- CoNiSi4 (R-3m): GGA-PBEsol DOS near E_F (about ±0.2 eV) 0.178 states/eV per atom
- Ta2NbGe3Si3(001) surface (C2), 13.4 Å thick film: DFT-LDA DOS near E_F (about ±0.2 eV) 0.657 states/eV per atom
- CuCrTe2 (P-4m2), isolated sheet, 3L: rev-vdW-DF2 DOS near E_F (about ±0.2 eV) 0.625 states/eV per atom, spin polarization around the Fermi energy 99.93 %, largest local magnetic moment (spin contribution) 3.006 μ_B
- NbW2Mo3(010) surface (Amm2), 6.8 Å thick film: GGA-PBEsol DOS near E_F (about ±0.2 eV) 0.923 states/eV per atom
- WC-type tantalum monocarbide(11-20) surface, 4.5 Å thick film: GGA-PBEsol DOS near E_F (about ±0.2 eV) 0.549 states/eV per atom
- IrAl3 (Pm-3m), (111) surface, 8.9 Å film: revPBE (remark: doubtful: the k-mesh, or the interpolation on it, may be too coarse) DOS near E_F (about ±0.2 eV) 0.300 states/eV per atom
- IrRh5, slab cut parallel to the (100) plane, approximately 13 Å thick, {111} in cubic notation, with copper replacing the outermost rhodium: GGA-PBE (remark: doubtful) DOS near E_F (about ±0.2 eV) 1.231 states/eV per atom
- YPb3 (Pm-3m), (111) surface, 11.3 Å film: r²SCAN (remark: doubtful) DOS near E_F (about ±0.2 eV) 0.690 states/eV per atom
- NiCu(110) surface (Pm-3m), 11.8 Å thick film: GGA-PBEsol (remark: doubtful) DOS near E_F (about ±0.2 eV) 1.306 states/eV per atom, spin polarization around the Fermi energy -57.68 %
- MoGe2 (Pnma), (010) surface, 6.9 Å film: GGA-PBE DOS near E_F (about ±0.2 eV) 0.468 states/eV per atom
- Ta2WS6 (Cm): PBE+D3(BJ) DOS near E_F (about ±0.2 eV) 0.533 states/eV per atom
- α-molybdenum diboride(11-20) surface (P6/mmm), 9.1 Å thick film: r2SCAN+SOC DOS near E_F (about ±0.2 eV) 0.455 states/eV per atom
- Zr2TaC3 (P-3m1), (10-10) surface, 11.2 Å film: DFT-LDA DOS near E_F (about ±0.2 eV) 0.409 states/eV per atom
- InCo(110) surface (Pm-3m), 13.0 Å thick film: vdW-DF-cx (remark: doubtful) DOS near E_F (about ±0.2 eV) 0.821 states/eV per atom, spin polarization around the Fermi energy -20.86 %
- CoZn (P-6m2), (11-20) surface, 3.8 Å film: GGA-PBEsol DOS near E_F (about ±0.2 eV) 1.170 states/eV per atom, spin polarization around the Fermi energy -64.37 %, largest local magnetic moment (spin contribution) 1.629 μ_B
- Nb2WMoS8 (Cm), sheet, 1 layer: optB88-vdW DOS near E_F (about ±0.2 eV) 0.483 states/eV per atom
- D022 NbAl3 (I4/mmm), (100) surface, 3.8 Å film: GGA-PBE DOS near E_F (about ±0.2 eV) 0.959 states/eV per atom
- PtPd5Si3 (Amm2), (010) surface, 22.2 Å film: GGA-PBEsol DOS near E_F (about ±0.2 eV) 0.213 states/eV per atom
- Li2BaGa2(100) surface (I4/mmm), 4.9 Å thick film: GGA-PBEsol DOS near E_F (about ±0.2 eV) 0.589 states/eV per atom
- TiSnS4 (P2/m), isolated sheet, 1-layer-thick film: DFT-LDA DOS near E_F (about ±0.2 eV) 0.166 states/eV per atom
- PdSn4(110) surface (Ccce), 8.6 Å thick film: DFT-LDA (remark: doubtful) DOS near E_F (about ±0.2 eV) 0.438 states/eV per atom
- InPN2 (P3m1), isolated sheet, 3L: PBE+D3(BJ) DOS near E_F (about ±0.2 eV) 0.207 states/eV per atom
- CoAgIr (Imm2): GGA-PBE DOS near E_F (about ±0.2 eV) 0.871 states/eV per atom, avg. Fermi velocity v_F 3.167 10⁵ m/s, spin polarization around the Fermi energy -8.88 %, largest local magnetic moment (spin contribution) 1.623 μ_B
- WMo2 (Fmmm), (001) surface, 6.7 Å film: DFT-LDA DOS near E_F (about ±0.2 eV) 0.951 states/eV per atom